We ran HISS on a Si dangling bond (backed by one Ge, one O and one Si) near the interface of HfO$_{2}$/SiO$_{2}$ on Si$_{0.75}$Ge$_{0.25}$(001) strained to Si (0.6 Å into the Si0.75Ge0.25 from interface 1, the upper (001) face of Si0.75Ge0.25 against SiO2, total charge -1, reaction: Si-H → bare Si + H in a nearby bond) (remark: one path at one site in one model; the bonds that change differ from those named; the same calculation in HSE06 missed its lab check) and found that its energy of the transition state relative to the neutral passivated site alone and an electron at the conduction edge of Si0.75Ge0.25 is 2.80 eV and its energy of the final state relative to the neutral passivated site alone and an electron at the conduction edge of Si0.75Ge0.25 is 2.19 eV.